First-principles data

- cubic PtAl2 (space group Fm-3m), Al_{i}: RPBE + transition-state theory with r2SCAN vibrations (remark: the same calculation in r2SCAN missed its lab check on diffusion in compounds) log10 of the defect diffusion coefficient in cm²/s at 300 °C -11.3
- an O vacancy near the interface of monoclinic HfO2(001) on amorphous SiO2, 1.5 Å into the monoclinic HfO2 from interface 1, at a site bonded to 3 Hf: HSE06 (remark: one site in one model; this method missed its lab check) optical level for charge 0 to -1, above the valence-band maximum of monoclinic HfO2 6.10 eV, ionic relaxation energy in charge state -1 after a vertical transition from charge state 0 0.66 eV, optical level for charge -1 to 0, above the valence-band maximum of monoclinic HfO2 4.51 eV, ionic relaxation energy in charge state 0 after a vertical transition from charge state -1 0.93 eV, configuration-coordinate difference ΔQ between the 0 and -1 charge states 2.9 amu^½ Å
- otherwise clean Si(001)-(2×1) surface, reaction Cl* + H* → HCl(g) (recombinative desorption) at neighbouring atoms of two dimers in one row (Ge-Cl and Ge-H), surface supercell of 2.36 nm²: transition-state theory on HSE06-D3(BJ)//r2SCAN+rVV10 (remark: r2SCAN+rVV10 missed its lab check on barriers; a state with two lone dangling bonds may have a lower, spin-polarized form; the products lie above the transition state) log k (base 10, s⁻¹), 400 °C 3.1, log k (base 10, s⁻¹), 600 °C 5.3, log k (base 10, s⁻¹), 800 °C 6.8, log k (base 10, s⁻¹), 1000 °C 7.8
- Cl atom transfer from adsorbed SiCl2OCH(CH3)2 to the Si-terminated C54-TiSi2(111) surface, leaving SiClOCH(CH3)2*: optB88-vdW//rev-vdW-DF2 (remark: the same calculation in rev-vdW-DF2 missed its lab check) activation energy (E_a) relative to the adsorbed reactant state 0.39 eV
- amorphous Si3N4 with 4.3 NH2 and 4.3 NH per nm², reaction Mo(PhEt)2 → Mo(PhEt)* + PhEt (Mo(PhEt)2 = bis(ethylbenzene)molybdenum) at a full inhibitor layer of acetylacetone (enol) (bound by Hacac + NH2* → C5H7O2* + NH3; 3.4 per nm²), less one molecule per cell,, 1.16 nm² cell, gas at 10 Pa: transition-state theory on rev-vdW-DF2//r2SCAN+rVV10 (remark: not checked against measurements; crowded by its periodic images; from a constrained structure, not a true saddle; its edge-sharing tetrahedra may be unusually reactive; one patch of a glass that a learned potential made; the slab has a lower form; the true top may be higher; with estimated vibrations) log10 of net reaction events per site per second at 150 °C, disregarding competing reactions -36.3, log10 of net reaction events per site per second at 250 °C, disregarding competing reactions -30.1, log10 of net reaction events per site per second at 350 °C, disregarding competing reactions -25.8
- gas-phase reaction e + AsO(OH) → As(OH) + O⁺ + 2e: PBE0-D3(BJ)//ωB97X-D3(BJ) (remark: not checked against measurements) E_th (thermochemical, 0 K) 19.23 eV
- gaseous Fe(dmp)2, dmp: 3-dimethylaminopropyl: r2SCAN-D4//PBE0-D3(BJ) (remark: a ground state's spin is unsure) relative energy of the triplet spin state with respect to the quintet -0.4 kJ/mol
- SiCl2I2 adsorbed on Ru/Si-terminated CsCl-type RuSi(110): rev-vdW-DF2 (remark: some starts fell apart, so it may be short-lived) d_min(I–Ru), adsorbate I to surface Ru 2.80 Å, longest Cl-Si bond length in the adsorbate 2.06 Å, Si–I bond distance in the adsorbate 2.52 Å
- gas-phase EI fragmentation CHClI2 + e⁻ → [CHClI]⁺ + I + 2e⁻: CCSD(T)//ωB97X-D3(BJ) E_th (thermochemical, 0 K) 9.84 eV
- Sn-O bond breaking by OH⁻(aq) in SnO2 modeled as a Sn(OH)3-OSn(OH)3 cluster, hydrolysis reaction, 6 additional explicit waters, etchant concentration 1 mol/L: PBE0-D3(BJ)/SMD//B3LYP-D4 (remark: this method missed its lab check; the change with temperature is unreliable; rough, as its top isn't a saddle; the metal has fewer neighbors than in many solids, so may react far more easily than its film; the metal may hold too few waters; ωB97M-V's barriers on metals are below measured ones; forms with a further bridge, which can be much lower, were left out) log10(k_Eyring/s⁻¹) per bond at 80 °C with 1 mol/L etchant 8.7
- amorphous InGaZnO4 generated with a cooling rate of 270 K/ps, In atom (with a share of the trapped electrons; neighbours O at 2.07, 2.09 and 2.26 Å; nearest metal Ga at 2.63 Å; 3.97 Å from the defect) at interstitial H (charge -1; as a hydroxyl; nearest metals Ga at 2.2 Å, Ga at 2.3 Å, Ga at 2.6 Å, Zn at 2.7 Å and Ga at 2.8 Å): LAK ΔSCF on r2SCAN geometries (remark: not checked against measurements; a learned potential made the glass; metals trap two of the electrons, and in HSE06 such forms are almost never as stable as charge +1; includes a lasting rearrangement of the glass; without the cell's charged background, about 0.2 eV higher per unit of positive charge) In 3d core-level binding energy shift relative to the In average in the defect-free film 0.02 eV
- a-Al2O3 with an OH site density of 7.2 sites/nm², reaction O-H* + HfCpCl3 → O-HfCl3* + CpH (HfCpCl3 = trichloro(cyclopentadienyl)hafnium), supercell area 1.11 nm², p_gas = 10 Pa: transition-state theory on ωB97M-V//r2SCAN+rVV10 (remark: r2SCAN+rVV10 missed its lab check on sticking probabilities; a higher saddle may lie on the way; includes a surface proton's move; one patch of a glass that a learned potential made; other bonds change too; the slab has a lower form; with estimated vibrations) log10 of the forward rate constant from the adsorbed state (s⁻¹) at 250 °C -0.8
- the reaction CH3NH2* → CH2NH2* + H* on Al-terminated RuAl(100): optB88-vdW//rev-vdW-DF2 (remark: not checked against measurements; the program warned about an electronic state) energy of reaction with all species adsorbed separately -0.07 eV
- amorphous In-Ga-Zn-O (In:Ga:Zn = 3:1:2), O atom (of those within 4 Å) whose 1s level changes most at an O vacancy (charge 0): r2SCAN ΔSCF (remark: not checked against measurements; a learned potential made the glass; some sites may ionize in a larger cell; some sites include a lasting rearrangement of the glass) average O 1s chemical shift from the mean oxygen binding energy in the defect-free film (18 sites) -0.02 eV, E_b(O 1s, lowest of 18 sites) − E_b(O 1s, defect-free film mean) -0.52 eV, maximum ΔE_B(O 1s) over 18 sites, referenced to the mean for O in the defect-free film 0.61 eV, O 1s ΔBE spread (1σ over 18 sites) 0.34 eV, O 1s XPS binding energy shift from the oxygen average of the defect-free film, mean of the 3 sites coordinated to 3 In and 1 Zn -0.30 eV, mean shift in O 1s core-electron binding energy (ΔCEBE) across the 3 sites whose first coordination shell is 1 In, 1 Ga and 2 Zn, measured from the O average in the defect-free film 0.10 eV
- heavily bismuth-doped Si3Ge (P-4m2) with 4.17% silicon-site substitution (1.5×10²¹ cm⁻³), ordered alloy, periodic array of neutral dopants, site beside 2 Si and 2 Ge, at the undoped r2SCAN lattice, site symmetry mm2, no spin-orbit coupling: r2SCAN (remark: not checked against measurements; another form is close in energy, and other methods may prefer it) height of the Fermi level above the conduction band bottom for rigid-band doping of the pure crystal to the same free-electron density 0.539 eV, density of states at E_F with the host bands unperturbed and E_F shifted to give the same electron concentration 7e+21 per eV per cm³
- rutile MgF2 (space group P42/mnm), Al on Mg's site: HSE06 (remark: this charge state isn't settled) shortest Al–F bond length, q = +1 1.82 Å, magnitude of the Al displacement from its lattice site for defect charge +1 0.01 Å, shortest Al–F bond length, q = -1 2.15 Å, magnitude of the Al displacement from its lattice site for defect charge -1 0.27 Å
- cubic NiAl (space group Pm-3m), suspended (110)-oriented film, 1.21 nm in thickness,, 6 atomic layers thick, top surface covered by an ordered nitrogen overlayer at 8.6 atoms nm⁻², T = 300 K, current ∥ [001], from atomic-sphere projections: r2SCAN (remark: the adsorbed layer is unstable against desorbing as molecules) proportion of the total ballistic conductance G_bal on the Al and Ni atoms of plane 6 from the top 17.4 %
- SiO2 on (1-100) 4H-SiC, Si atom (bonded to 4 C at 1.84 to 1.91 Å; 1.8 Å from the defect's centre; 1.1 Å into the 4H-SiC from the interface) at a C dangling bond (backed by three Si) (charge 0; spin moment 1 μB; 1.4 Å into the 4H-SiC from the interface) in a stack: r2SCAN ΔSCF on HSE06 geometries (remark: atoms' shifts narrowly missed their lab check; one small model of the interface; the mean of any spin-split line; the frozen core made Si's shifts 12% too large in test molecules) Si 2p BE shift (reference: mean peak position inside defect-free 4H-SiC) 0.06 eV
- the reaction MoF5* + SiI3* → MoF4* + SiFI3* on Si-terminated tetragonal MoSi2(112): RPBE//rev-vdW-DF2 (remark: this method puts whole depositions too far uphill; an adsorbate has partly split) energy of reaction with all species adsorbed separately -0.58 eV
- the reaction OC(O)CC(O)CF2O* → CF2C(O)CC(O)O* + O* on Cu(111): r2SCAN+rVV10//rev-vdW-DF2 (remark: not checked against measurements) energy of reaction with all species adsorbed separately 1.24 eV
- bare TiN(100), bis(ethylcyclopentadienyl)ruthenium adsorbed on a full inhibitor layer of acetylacetone (enol) (bound by Hacac → C5H7O2* + ½ H2; 3.4 per nm²), less one molecule per cell,, 1.78 nm² cell: r2SCAN+rVV10 (remark: not checked against measurements; its electronic state is in doubt) non-dissociative adsorption energy (negative if bound) -0.63 eV
- electron ionization of gaseous In(NH2)3 with neutral loss of In(NH2)2 to leave NH2⁺ and 2 free electrons: ωB97M-V//ωB97X-D3(BJ) (remark: not checked against measurements) E_th (thermochemical, 0 K) 14.18 eV
- reaction N2H4* → 2 NH2* on Ir(111) precovered with 1.9 (MeCp) per nm², A = 1.61 nm²: harmonic transition-state theory on RPBE//rev-vdW-DF2 log10(k_f/s⁻¹) at 200 °C 7.6, log10(k_f/s⁻¹) at 300 °C 8.4, log10(k_f/s⁻¹) at 400 °C 8.9, log10 of the backward rate constant in site⁻¹ s⁻¹ at 300 °C and unit coverages 1.8
- gaseous SiMeF2, name: difluoro(methyl)silicon: ωB97M-V//ωB97X-D3(BJ) energy change of the cation on relaxation from the neutral geometry -1.28 eV, negative-ion energy change on relaxing from the neutral's geometry -0.63 eV
- a rearranged form of bare β-Ga2O3(010), after replacing 10.2 O per nm² by 2 F each, 1.37 nm² cell: r2SCAN+rVV10 (remark: a rebuilt layer, which a real surface needn't reach) q_Ga from Bader analysis before modification, averaged over surface Ga that will bond to 4 added F 1.94 e, mean QTAIM (Bader) atomic charge of surface Ga in the modified surface, 4 added F attached 2.14 e, starting mean length of the surviving Ga–O back bonds at surface Ga to which 4 added F will be bonded 1.927 Å, ⟨d(Ga–O)⟩ of the intact back bonds after modification for surface Ga bonded to 4 of the added F atoms 1.918 Å
- CH3CH(CH3)NH2 adsorbed on Al-terminated theta-CuAl2(001): r2SCAN+rVV10//rev-vdW-DF2 (remark: the same calculation in rev-vdW-DF2 missed its lab check) energy of adsorption (negative = exothermic) -1.26 eV, formation energy w.r.t. CH4(g) + NH3(g) + H2(g) 1.08 eV
- Si–N bond-breaking reaction between HF2⁻ and a cluster mimicking silicon nitride (Si(NHSiH3)(OH)2-NHSiH3) under aqueous conditions, associative attack at 1 molar etchant, with 3 more water molecules included explicitly: ωB97M-V/C-PCM//B3LYP-D4 (remark: this method missed its lab check; the change with temperature is unreliable; ωB97M-V's Si-N barriers are far below those from measured etch rates) log10(k_Eyring/s⁻¹) per bond at 80 °C with 1 mol/L etchant 1.9
- a-SiO2 with an OH site density of 4.1 sites/nm², reaction O-H* + Ru(tmm)(CO)3 → O-Ru(CO)3(tmm·H)* (Ru(tmm)(CO)3 = tricarbonyl(trimethylenemethane)ruthenium) at a full inhibitor layer of trimethoxy(propyl)silane (bound by Si(nPr)(OMe)3 + H* → SiC5H13O2* + CH4O; 2.8 per nm²), supercell area 1.45 nm², p_gas = 10 Pa: transition-state theory on HSE06-D3(BJ)//r2SCAN+rVV10 (remark: not checked against measurements; an upper limit; from a constrained structure, not a true saddle; one patch of a glass that a learned potential made; the final products' energy is unknown; the slab has a lower form; the true top may be higher; with estimated vibrations) log10 of net reaction events per site per second at 150 °C, disregarding competing reactions -24.5, log10 of net reaction events per site per second at 250 °C, disregarding competing reactions -20.1, log10 of net reaction events per site per second at 350 °C, disregarding competing reactions -17.2
- ZnO (P63mc) with Nb on 2.08% of the Zn sites (8.8×10²⁰ cm⁻³), periodic array of neutral dopants, at the undoped r2SCAN lattice, site symmetry m, no spin-orbit coupling: LAK on r2SCAN geometries (remark: the same calculation in HSE06 missed its lab check; another form is close in energy, and other methods may prefer it) optical effective mass of electrons m*_opt 0.533 m_e, plasma energy E_p without background dielectric screening 2.14 eV
- otherwise clean Si(001)-2×1 at ε∥ = +3.0%, reaction H* + H* → H2(g) (recombinative desorption) at the two atoms of one dimer (Si-H and Si-H), surface supercell of 2.51 nm²: HSE06-D3(BJ)//r2SCAN+rVV10 (remark: not checked against measurements) reaction energy to the separated products 2.11 eV, surface reaction energy excluding product desorption 2.03 eV, energy needed to release the adsorbed product into the gas phase 0.08 eV
- cubic CoSi2 (space group Fm-3m), silver diffusion via vacancies, substituting for Si, as a complex with a vacant Si site: RPBE on r2SCAN geometries (remark: not checked against measurements; a structure wasn't relaxed in its final electronic state; the host rearranges differently round the pair and the lone vacancy) vacancy–solute binding energy, positive for attraction 0.84 eV
- O vacancy with added H and F near the interface of amorphous Al2O3 on bixbyite In2O3(001), 0.0 Å away from interface 1, within the bixbyite In2O3: r2SCAN (remark: one site in one model; one charge is only metastable; the same calculation in HSE06 missed its lab check) ε(+2/0) relative to the valence band maximum of bixbyite In2O3 2.41 eV